Computed values

HSE06 on r²SCAN+rVV10 geometries gives tetragonal (P42/nmc) ZrO2 with Gd on 12.5% of the cation sites, Ce on 6.25% of the cation sites and compensating vacancies on 3.12% of the O sites (stress-free, one quasi-random Zr26Gd4Ce2O62 cell) (remark: the same calculation in r2SCAN+rVV10 missed its lab check) an energy relative to the monoclinic phase of -9.5 meV per formula unit. RPBE//rev-vdW-DF2 predicts that the (110) surface of ZrAl3 (I4/mmm) (outer planes as cut: Al2Zr2/Al4/Al2Zr2/Al4 at depths of 0.0/1.4/2.8/4.3 Å, axes: 4.0 × 4.0 × 17.3 Å) (remark: not checked against measurements) has a work function of 3.75 eV. Measurements on ZrAl3 (phase not stated) find a work function of 3.31 eV (1400 K, approximate). ωB97M-V//ωB97X-D3(BJ) predicts that gaseous AsN (name: arsenic mononitride) has a N 2p share of the orbital emptied by vertical ionization of 64 %, a As 4p share of the orbital emptied by vertical ionization of 16 %, a N 2s share of the orbital emptied by vertical ionization of 11 %, a As 4s share of the orbital emptied by vertical ionization of 5 %, a share of the orbital emptied by vertical ionization that lies outside the free atoms' occupied shells of 4 % and a root-mean-square radius of the orbital emptied by vertical ionization of 1.4 Å. optB88-vdW//rev-vdW-DF2 predicts that splitting of Al(C$_2$H$_5$)Br* into AlBr* and C$_2$H$_5$* on Al-terminated γ-TiAl(110) (remark: this method puts whole depositions too far uphill) has a reaction energy (each species adsorbed separately) of 0.34 eV. transition-state theory on rev-vdW-DF2//r²SCAN+rVV10 gives the reaction O-H* + Si(nPr)Cl3 → O-Si(nPr)Cl2* + HCl (Si(nPr)Cl3 = trichloro(propyl)silane) on non-crystalline Al$_2$O$_3$ with 7.2 surface OH groups per square nanometer (1.11 nm² periodic slab, gas held at 10 Pa) (remark: this method missed its lab check on sticking probabilities; includes a surface proton's move; one patch of a glass that a learned potential made; other bonds change too; the slab has a lower form) a log10 of the net rate per site in s⁻¹, ignoring competing reactions (150 °C) of 3.7, a log10 of the net rate per site in s⁻¹, ignoring competing reactions (250 °C) of 2.7, a log10 of the net rate per site in s⁻¹, ignoring competing reactions (350 °C) of 1.9 and a log10 of the net rate per site in s⁻¹, ignoring competing reactions (450 °C) of 1.4. DFT (PBEsol) gives a single Ru adatom on Ta(110) with Mo in a quarter of its top layer (remark: the same calculation in r2SCAN+rVV10 missed its lab check on metal adatoms; the added element's arrangement is assumed) an adsorption energy from the free atom (negative if bound) of -7.637 eV. ωB97M-V//ωB97X-D3(BJ) predicts that the gas-phase dissociation MoF5(SMe)⁺ → MoF5⁺ + SMe (remark: not checked against measurements) has a dissociation energy at 0 K of 1.79 eV. optB88-vdW//rev-vdW-DF2 predicts that PH2 adsorbed on Ru(0001) (remark: the same calculation in rev-vdW-DF2 missed its lab check) has a formation energy (against PH3(g) and H2(g)) of -2.03 eV. r2SCAN meta-GGA predicts that S substituting for Sc at the Σ3 (112)[1$\bar{1}$0] symmetric tilt grain boundary in L1_2 Al$_3$Sc (solute replacing Sc at 0.5 Å from the GB plane, coverage of 1 atom per 1.64 nm²) (remark: not checked against measurements; the solute relaxes over 1 Å off that site) has a segregation energy from a substitutional site in bulk Al3Sc (negative if bound) of -1.80 eV. CCSD(T)//ωB97X-D3(BJ) predicts that the gas-phase dissociative ionization e⁻ + SiMeF → SiMe + F⁺ + 2 e⁻ (remark: not checked against measurements) has a thermochemical threshold energy at 0 K of 23.64 eV. PBE0-D3(BJ)//ωB97X-D3(BJ) predicts that gaseous HfCpMe (name: (cyclopentadienyl)(methyl)hafnium) has an electronic energy of the triplet relative to the singlet of 0.05 eV. r²SCAN+rVV10 predicts that one Cl2 molecule in organosilicate glass (SiCOH) with one methyl group to three Si (modelled as Si30C10O55H30) (at one cell's lowest site, centred 2.81 Å from the nearest atom of the undisturbed glass, closest contact Cl to H 2.78 Å) (remark: not checked against measurements; the glass is a bond-switching model) has a solution energy (from the free gas, negative if bound) of -0.58 eV and a zero-point correction to the solution energy of 0.02 eV. DFT (PBEsol) gives a single Mo adatom on W(110) with Ta in a quarter of its top layer (remark: the same calculation in r2SCAN+rVV10 missed its lab check on metal adatoms; the added element's arrangement is assumed) an adsorption energy from the free atom (negative if bound) of -6.273 eV. r²SCAN+rVV10 predicts that the reaction Si-H* + SnCl4 → Si-SnCl3* + HCl on H-terminated Si(110) (one H per top-layer Si atom) (slab cell with a surface area of 1.25 nm²) has a H-Cl distance at the transition state (a bond that the reaction forms) of 1.72 Å, a Sn-Si distance at the transition state (a bond that the reaction forms) of 2.81 Å, a Si-H distance at the transition state (a bond that the reaction breaks) of 1.79 Å and a lower bound on the transition state's imaginary frequency of 922 cm-1. CCSD(T)//ωB97X-D3(BJ) predicts that the gas-phase dissociative ionization e⁻ + AlMe(NMe2) → Al(NMe2)⁺ + CH3 + 2 e⁻ (remark: not checked against measurements) has a thermochemical threshold energy at 0 K of 9.54 eV. scalar-relativistic r²SCAN gives an isolated pair of neutral Fe and La atoms (lowest electronic state found) an energy of the next electron configuration found above the lowest (1.8 Å apart) of 0.26 eV and an energy of the next electron configuration found above the lowest (2 Å apart) of 0.81 eV.